Simulation summary

## Hg2SnSe4 [I-4, no. 82]
r2SCAN+rVV10 results
electron density-of-states effective mass: 0.08 mₑ
minimum directional electron effective mass: 0.08 mₑ
largest principal value of the conduction-band effective mass tensor: 0.10 mₑ
energy separation to the next conduction band at the CBM: 1.93 eV
DOS effective mass m_d* for holes: 1.35 mₑ
effective hole mass m_h* along the direction of smallest mass: 0.59 mₑ

## LaGa2I5 [P21/m]
r2SCAN+rVV10 results
electron density-of-states effective mass: 3.10 mₑ
minimum directional electron effective mass: 1.87 mₑ
energy separation to the next conduction band at the CBM: 0.22 eV
DOS effective mass m_d* for holes: 1.61 mₑ
effective hole mass m_h* along the direction of smallest mass: 0.31 mₑ
splitting between the top two valence bands at the VBM: 0.24 eV

## PbIn2S4 [Fd-3m]
r2SCAN+rVV10 results
electron density-of-states effective mass: 0.99 mₑ
minimum directional electron effective mass: 0.48 mₑ
largest principal value of the conduction-band effective mass tensor: 0.48 mₑ
energy separation to the next conduction band at the CBM: 0.00 eV
DOS effective mass m_d* for holes: 5.40 mₑ
effective hole mass m_h* along the direction of smallest mass: 0.76 mₑ

## Cu4SBr2 [P21, no. 4]
r2SCAN+D4 results
electron density-of-states effective mass: 0.28 mₑ
smallest splitting between the lowest and next conduction bands near the conduction band minimum: 0.52 eV
minimum directional electron effective mass: 0.24 mₑ
largest principal value of the conduction-band effective mass tensor: 0.34 mₑ
energy separation to the next conduction band at the CBM: 0.62 eV
DOS effective mass m_d* for holes: 4.98 mₑ